CsMnBiCl6 in P312, (11-20) surface, 13.7 Å film
functional: r2SCAN+rVV10
remark: doubtful: it includes the strain energy of another functional's geometry
surface formation energy: 0.23 J m-2

YZrGe in P4/nmm, (100) surface, 16.5 Å film
functional: HSE06 hybrid DFT
remark: doubtful: it includes the strain energy of another functional's geometry
surface formation energy: 1.61 J m-2

Au4NiY5 in P4/mmm, (110) surface, 9.9 Å thin film
functional: r2SCAN meta-GGA
surface formation energy: 1.05 J m-2

RhCo4Ga5 in P4/mmm, (110) surface, 4.1 Å film
functional: PBEsol+SOC
surface formation energy: 1.81 J m-2

Pd3Pt5 in P4/mmm, (110) surface, 7.8 Å thin film
functional: r2SCAN+rVV10
remark: doubtful: it includes the strain energy of another functional's geometry
surface formation energy: 2.33 J m-2

BiMg5 in P-62m, (10-10) surface, 14.4 Å thin film
functional: AM05
remark: doubtful: it includes the strain energy of another functional's geometry
surface formation energy: 0.82 J m-2

CaFeIrP2 in I-4m2, (100) surface, 3.9 Å film
functional: PET-OMat-S (machine-learned potential)
remark: doubtful: the cells may differ in a second way, such as a distortion that only some of them made, so their differences needn't come from the stated change
surface formation energy: 1.27 J m-2

LaOH in F-43m, (110) surface, 7.9 Å thin film
functional: DFT-LDA
remark: doubtful: it includes the strain energy of another functional's geometry
surface formation energy: 0.93 J m-2

SnZr2 in I4/mcm, (101) surface, 6.6 Å thin film
functional: HISS
remark: doubtful: it includes the strain energy of another functional's geometry
surface formation energy: 1.74 J m-2

AlZn3Ca in I4mm, (100) surface, 10.4 Å thin film
functional: r2SCAN+D3(BJ)
surface formation energy: 1.25 J m-2

V2GaC in P63/mmc, (10-10) surface, 12.6 Å film
functional: r2SCAN+SOC
remark: doubtful: it includes the strain energy of another functional's geometry
surface formation energy: 3.10 J m-2

antimony oxysulfide in Cmc21, (100) surface, 5.8 Å thin film
functional: DFT (PBEsol)
surface formation energy: 0.53 J m-2

BiGa4In in P6/mmm, (11-20) surface, 11.8 Å thin film
functional: r2SCAN meta-GGA
remark: doubtful: it includes the strain energy of another functional's geometry
surface formation energy: 0.38 J m-2

SnPd2Pt2 in C2/m, (001) surface, 13.3 Å thin film
functional: DFT (PBEsol)
surface formation energy: 2.06 J m-2

rubidium copper trifluoride in I4/mcm, (100) surface, 11.8 Å thin film
functional: vdW-DF3-opt2
remark: doubtful: it includes the strain energy of another functional's geometry
surface formation energy: 0.47 J m-2

Cu4Pd5 in I4/mmm, (110) surface, 11.4 Å thin film
functional: MEAM (force field)
surface formation energy: 1.62 J m-2

L12 Ni3Ge, (111) surface, 6.1 Å thin film
functional: DFT (PBEsol)
surface formation energy: 1.89 J m-2

BaNb2O6 in Pbam, (100) surface, 12.1 Å film
functional: MACE-MPA-0+D3(BJ) (machine-learned potential)
surface formation energy: 0.93 J m-2

CdMg2S2Se in Cmc21, (010) surface, 3.6 Å thin film
functional: HSE06 hybrid DFT
surface formation energy: 0.36 J m-2

Y5Ru4Ni in P4/mmm, (101) surface, 6.6 Å film
functional: DFT-LDA
remark: doubtful: it includes the strain energy of another functional's geometry
surface formation energy: 2.20 J m-2

CrZrGe in P-62m, (10-10) surface, 11.7 Å thin film
functional: PET-OMat-S (machine-learned potential)
surface formation energy: 2.00 J m-2

PtNa2Te2 in Cmc21, (100) surface, 7.8 Å thin film
functional: r2SCAN+SOC
remark: doubtful: it includes the strain energy of another functional's geometry
surface formation energy: 0.58 J m-2

AuCsTe2Se in C2/c, (001) surface, 11.4 Å thin film
functional: DFT (PBEsol)
surface formation energy: 0.15 J m-2

Co2Ni in I41/amd, (001) surface, 15.5 Å film
functional: r2SCAN meta-GGA
remark: doubtful: it includes the strain energy of another functional's geometry
surface formation energy: 2.44 J m-2

GaTl2LiF6 in P-3m1, (11-20) surface, 11.7 Å thin film
functional: r2SCAN meta-GGA
surface formation energy: 0.15 J m-2

HfPo in P63/mmc, (11-20) surface, 5.6 Å film
functional: PET-MAD-S 1.6 (machine-learned potential)
surface formation energy: 0.69 J m-2

Sc2As in P4/nmm, (001) surface, 22.3 Å thin film
functional: r2SCAN+D3(BJ)-ATM
surface formation energy: 1.32 J m-2

KBiO2 in C2/c, (100) surface, 15.9 Å film
functional: r2SCAN meta-GGA
surface formation energy: 0.51 J m-2

rhombohedral trinickel diselenide in R32, (10-10) surface, 8.6 Å thin film
functional: r2SCAN meta-GGA
surface formation energy: 0.95 J m-2

MoTa2Ti6 in P-3, (0001) surface, 5.6 Å thin film
functional: HSE06 hybrid DFT
remark: doubtful: it includes the strain energy of another functional's geometry
surface formation energy: 2.46 J m-2

GaCu2Pt5 in Pbam, (100) surface, 8.1 Å thin film
functional: r2SCAN meta-GGA
surface formation energy: 1.97 J m-2

Rh3Hf2Y in P4/mmm, (110) surface, 9.1 Å thin film
functional: HSE06 hybrid DFT
remark: doubtful: it includes the strain energy of another functional's geometry
surface formation energy: 1.50 J m-2